Simulation summary

crystal  system  functional  remark  result
4H-SiC  H in an interstitial position next to As replacing Si, at the k site of the Si sublattice, magnetization 1 μB (charge state +1) and 0 μB (charge state 0), metastable geometry in charge state +1  HISS  one charge is never the lowest (negative U); such barriers missed their lab check, and real ones can be far lower  classical capture barrier from the configuration-coordinate curves (electron capture at charge +1) 1.77 eV; Marcus capture barrier (electron capture at charge +1) 1.71 eV; classical capture barrier from the configuration-coordinate curves (hole capture at charge 0) 0.03 eV; Marcus capture barrier (hole capture at charge 0) 0.02 eV
decomposition of surface-bound HCHO to surface-bound HCO and H on Mo(110) with 1.8 coadsorbed CH2CHCHCH2 per nm²  simulation cell of 1.12 nm² in the surface plane  RPBE//rev-vdW-DF2  the layer has a lower arrangement that the search missed  activation barrier from the adsorbed reactant 0.43 eV; reverse activation barrier from the separately adsorbed products 0.87 eV; energy of the transition state less that on the clean surface, both relative to the gas -0.01 eV
gas-phase dissociative ionization e⁻ + MoCpCl2 → MoCpCl + Cl⁺ + 2 e⁻  -  CCSD(T)//ωB97X-D3(BJ)  not checked against measurements  thermochemical threshold energy at 0 K 16.73 eV
Si(100)-2×1 with the dangling bond of every dimer atom saturated by one Cl  etch step (*Si)2(*SiCl)CCl + Cl2(g) → (*Si)2CCl2 + *SiCl2 (Cl2 breaking the C-Si dimer bond; C in place of the reacting Si atom), periodic slab with a lateral area of 1.18 nm²  r2SCAN+rVV10  not checked against measurements  adsorption energy before reaction (negative if bound) -0.19 eV; reaction energy (from the separated reactants to the product) -1.28 eV